Computed values

With r2SCAN ΔSCF on r2SCAN+rVV10 geometries, we obtain for a surface O atom (bonded to 2 Ti, and to Cl of the adsorbate; 0.1 Å above the adsorbate-free surface's top heavy atom) beside reacted ClF3 (split into ClF2 (on O) and F (on Ti)) on bare anatase TiO2(101) (coverage 0.86 per nm²) (remark: its lab check passed, but had no case like this; other products may be lower) a core-level O 1s binding energy (from the vacuum level of the adsorbate-free surface, calibrated to one measured line) of 536.49 eV, a core-level O 1s binding-energy shift (relative to the substrate's own line) of 0.91 eV, an initial-state part of the O 1s shift (relative to the substrate's own line) of 0.66 eV and a final-state (screening) part of the O 1s shift (relative to the substrate's own line) of 0.25 eV.
With harmonic transition-state theory on optB88-vdW//rev-vdW-DF2, we obtain for the reaction Ti(CH3CH(CH3)O)* → Ti(CH3CH(CH2)O)* + H* on Si/Ti-terminated C54-TiSi2(131) (axes a < b < c) (remark: the same calculation in rev-vdW-DF2 missed its lab check on barriers; the barrier may be too low, as DFT didn't follow the whole path) a log10 of the forward rate constant in s⁻¹ (200 °C) of 7.1, a log10 of the forward rate constant in s⁻¹ (300 °C) of 8.0, a log10 of the forward rate constant in s⁻¹ (400 °C) of 8.7 and a log10 of the backward rate constant in s⁻¹ (300 °C, per site at unit coverages) of 10.1.
With r2SCAN, we obtain for an La atom inserted into amorphous Zn2SiO4 (charge +3, mean over cells) (remark: not checked against measurements; a learned potential made the glass; a lower path may be missing) a barrier to migrate 10 Å from its lowest site of 3.61 eV.
Calculations on the reaction Cu(hfac)(cod)* + O* → Cu(cod)* + CF3C(O)2CHC(CF3)O* on Cu(111) (cod: 1,5-cyclooctadiene, hfac: hexafluoroacetylacetonate) with r2SCAN+rVV10//rev-vdW-DF2 (remark: this method puts whole depositions too far uphill) yield a reaction energy (each species adsorbed separately) of -0.55 eV.
With r2SCAN, we obtain for interstitial O near the interface of SiO2 on GaN(1-100) (0.5 Å into the amorphous SiO2 from interface 1, bonded to 2 Si at charge 0, bonded to 2 Si at charge -2, Fermi level at the VBM of GaN, against O2 molecules) (remark: one site in one model; the defect moves or rebonds away from this site; not converged with the cell's size; not checked against measurements) a formation energy (charge -2) of 3.04 eV.
Calculations on the transition state of the gas-phase reaction Ru(dmpd)2 + SiH(NH2)3 → RuH(dmpd) + Si(NH2)3(CH(C(CH2)(CH3))2) (singlet path; second reactant: a molecular model of a hydride on nitride; surface modeled: silicon nitride; dmpd: 2,4-dimethylpentadienyl) with ωB97X-D3(BJ) (remark: another of the model's groups binds in the highest saddle, which may lie too low) yield a Ru-C distance (breaking bond) of 2.29 Å, a Ru-C Mayer bond order (breaking bond) of 0.62, a Si-H distance (breaking bond) of 1.89 Å, a Si-H Mayer bond order (breaking bond) of 0.39, a Ru-H distance (forming bond) of 1.61 Å and a Ru-H Mayer bond order (forming bond) of 0.54.
Calculations on aqueous-phase scission of the indium–phosphorus bond in In(OH)2(H2O)-PH2 (a molecular model for InP) by H2SO4 (3 further explicit waters, etchant at 1 mol/L, its parts already together, a path on which the metal first binds the new group) with ωB97M-V/C-PCM//B3LYP-D4 (remark: this method missed its lab check; the metal has fewer neighbors than in many solids, so may react far more easily than its film; the metal may hold too few waters; ωB97M-V's barriers on metals are below measured ones) yield a Gibbs energy barrier at 25 °C (largest rise from the reactants or any minimum reached first, even off the path) of 97.5 kJ/mol and a log10 of the Eyring rate per bond in s⁻¹ (25 °C, 1 mol/L of preassociated etchant) of -4.3.
With r2SCAN+rVV10, we obtain for the etch step (*Ge)GeH3 + H(g) → *Ge• + GeH4(g) (H• breaking the last Ge-Ge back bond) on Ge(111) with one H on each top Ge atom (1.25 nm² cell) a zero-point correction to the reaction energy (from the separated reactants to the separated products) of 0.17 eV.
Calculations on the reaction Si3H8* → SiH3SiHSiH3* + H* on Si-terminated tetragonal MoSi2(112) precovered with 3.6 (Cp) per nm² (1.65 nm² cell) with harmonic transition-state theory on optB88-vdW//rev-vdW-DF2 (remark: the same calculation in rev-vdW-DF2 missed its lab check on clean surfaces' barriers; the layer rearranges into a higher form than its reference, and a lower one may exist; the barrier may be too high, as the path starts above the reactants' lowest state; the search may have missed a lower arrangement of the layer) yield a log10 of the backward rate constant in s⁻¹ (300 °C, per site at unit coverages) of 4.2.
Calculations on an O atom (bonded to 3 Ga; 3.79 Å from the defect) at an O vacancy holding one H (charge -1; as H on metal; the missing O was bonded to 1 In and 2 Ga; nearest metals Ga at 1.6 Å, In at 1.7 Å, Ga at 2.1 Å, Ga at 3.2 Å and Ga at 3.8 Å) in amorphous oxide of In and Ga in the atomic ratio 1:2 with r2SCAN (remark: not checked against measurements; a learned potential made the glass; metals trap two of the electrons, and in HSE06 such forms are almost never as stable as charge +1; without the cell's charged background, about 0.2 eV higher per unit of positive charge; with the core hole its sign may differ) yield an initial-state O 1s binding-energy shift (relative to its element's mean in the defect-free film) of 0.74 eV and an initial-state O 1s binding-energy shift (relative to the same atom without the defect) of -0.08 eV.
With RPBE on r2SCAN geometries, we obtain for Nb migration by the vacancy mechanism in TiB2 (P6/mmm) (on Ti's site, paired with a vacancy of Ti) (remark: not checked against measurements; may not be converged with the cell's size) a solute-vacancy binding energy (positive if they attract) of 0.25 eV.
With HSE06, we obtain for Si at the Al position paired with C at the O position in alpha-Al2O3 (R-3c, #167) (charge 0, spin 1/2, about C1 symmetry, nucleus: Al with 5 O at 1.88 to 2.02 Å and 1 C at 1.92 Å, 1.92 Å from the atom with the most spin) (remark: the isotropic part lacks core polarization) a principal ²⁷Al hyperfine value (smallest in size) of -13.3 MHz, a principal ²⁷Al hyperfine value (middle in size) of -21.3 MHz and a principal ²⁷Al hyperfine value (largest in size) of -21.8 MHz.
Calculations on an O atom (bonded to C and Si, and to Hf of the surface) of intact adsorbed SiMe3(OMe) on surface-fluorinated (-111)-oriented monoclinic HfO2 (fluorine areal density 18.3 nm⁻²) (coverage 0.76 per nm²) with r2SCAN ΔSCF on r2SCAN+rVV10 geometries (remark: not checked against measurements; the surface is metastable, as it has a lower form; a bond of the surface opens) yield a core-level O 1s binding-energy shift (relative to O bonded to C and Si in gaseous SiMe3(OMe)) of 2.57 eV, an initial-state part of the O 1s shift (relative to O bonded to C and Si in gaseous SiMe3(OMe)) of 4.09 eV and a final-state (screening) part of the O 1s shift (relative to O bonded to C and Si in gaseous SiMe3(OMe)) of -1.52 eV.
Calculations on one Cl2 molecule in SiO2 glass with six Si atoms per OH group (represented by Si36O75H6) (at one cell's lowest site, centred 2.83 Å from the nearest atom of the undisturbed glass, closest contact Cl to O 2.58 Å, at rest) with r2SCAN+rVV10 (remark: the glass is a bond-switching model) yield a Bader charge of the molecule of -0.04 e, a bond length in the molecule of 1.998 Å, a largest displacement of an atom of the glass of 0.17 Å and a strain energy of the glass of 0.09 eV.
With rev-vdW-DF2, we obtain for Al(C2H5)Cl2 adsorbed on Al-terminated NiAl(100) a zero-point energy change on adsorption of 0.01 eV, a net Bader charge on the adsorbate of -1.29 e, a work function change on adsorption (one adsorbate per 1.0 nm²) of 0.03 eV and a highest harmonic wavenumber of the adsorbate of 2984 cm-1.
With r2SCAN ΔSCF on HSE06 geometries, we obtain for an O atom (bonded to 1 In at 2.07 Å, 1 Hf at 2.07 Å and 2 Zn at 2.18 to 2.25 Å; bonded to the added Hf; 2.5 Å into the amorphous InGaZnO4 from the interface) at Hf on Ga's site with added H (charge +2; 2.3 Å into the amorphous InGaZnO4 from the interface) in a stack of amorphous InGaZnO4 capped with amorphous HfO2 (remark: atoms' shifts narrowly missed their lab check; one small model of the interface; includes a wider rearrangement of the stack) a core-level O 1s binding-energy shift (relative to the same atom without the defect) of 0.79 eV.
With RPBE ΔSCF on r2SCAN+rVV10 geometries, we obtain for a Mg atom (in C5H5Mg; bonded to 5 C, and to 3 Pd of the surface) of reacted MgCp2 (split into C5H5Mg (on Pd) and C5H5 (on Pd)) on pristine palladium (111) substrate (coverage 0.95 per nm²) (remark: not checked against measurements; other products may be lower) a core-level Mg 2p3/2 binding-energy shift (relative to Mg bonded to 10 C in gaseous MgCp2, after adding the adsorbate-free surface's work function) of -2.07 eV.
Calculations on the reaction AlH(CH3)Cl* → Al(CH3)Cl* + H* on Al-terminated Ni2Al3(10-11) with harmonic transition-state theory on RPBE//rev-vdW-DF2 yield a log10 of the forward rate constant in s⁻¹ (200 °C) of 8.7, a log10 of the forward rate constant in s⁻¹ (300 °C) of 9.4, a log10 of the forward rate constant in s⁻¹ (400 °C) of 10.0, a log10 of the backward rate constant in s⁻¹ (300 °C, per site at unit coverages) of 10.7 and a log10 of the reaction probability per collision from the gas (300 °C) of 0.0.
Calculations on an Co atom inserted into amorphous HfSiO4 (charge 0, mean over cells) with r2SCAN (remark: not checked against measurements; a learned potential made the glass; charge or spin leaves the guest in some cells; an electronic state is unsure) yield a barrier to migrate 10 Å from its lowest site of 1.22 eV.
With r2SCAN with half a core hole, we obtain for an O atom (neighbours In at 2.09 Å (which has 5 O), In at 2.13 Å (6 O), In at 2.27 Å (6 O), Zn at 2.30 Å (5 O)) in amorphous In-Zn oxide (In:Zn = 1:2) (defect-free, quenched sample 2, 1 eV broadening, energy scale calibrated to ZnO's measured peak) (remark: not checked against measurements; a learned potential made the glass) a peak cross-section of the O K-edge absorption (1st of 3 peaks) of 1.11 Mb, a peak cross-section of the O K-edge absorption (2nd of 3 peaks) of 0.84 Mb and a peak cross-section of the O K-edge absorption (3rd of 3 peaks) of 0.78 Mb.
Calculations on the band of the O-H stretch of hydrogen-bonded OH bonded to Al and Hf (one mode per cell) at the reacting site after the step O-H* + Hf(NMe2)4 → O-Hf(NMe2)3* + HNMe2 on AlN(10-10) with all Al on-top sites singly occupied by OH and all N on-top sites by H (0.9 nm² cell) with r2SCAN+rVV10 (remark: noisy force constants; the product may have lower forms) yield a harmonic wavenumber of 3530 cm-1 and a harmonic wavenumber with D in place of H of 2569 cm-1.
Calculations on gaseous GaH2Me (name: dihydrido(methyl)gallium) with binary-encounter-Bethe (BEB) theory on Hartree-Fock orbitals with an ωB97M-V threshold (remark: this method missed its lab check) yield a peak total electron-impact ionization cross section of 6.93 Å².
Calculations on an In atom (bonded to 6 O at 2.08 to 2.31 Å) in amorphous In-Ga oxide (In:Ga = 2:1) (defect-free, quenched sample 5) with HSE06 on r2SCAN geometries (remark: such values missed their lab check, which had only other elements; a learned potential made the glass) yield a quadrupole coupling C_Q of ¹¹⁵In of -271 MHz.
With r2SCAN+rVV10, we obtain for a surface Zn atom (bonded to 4 O; 2.6 Å below the adsorbate-free surface's top heavy atom) beside the adsorbed product of the step O-H* + O-ZrCl3* → (O)2ZrCl2* + HCl (earlier: ZrCl4 binds at O-H and loses Cl as HCl) on amorphous InGaZnO4 with 6.9 OH per nm² (coverage 0.86 per nm²) (remark: one small patch, and a learned potential made the glass; the surface is metastable, as it has a lower form; the product may have lower forms) a shortest bond length Zn-O of 1.89 Å and a longest bond length Zn-O of 2.03 Å.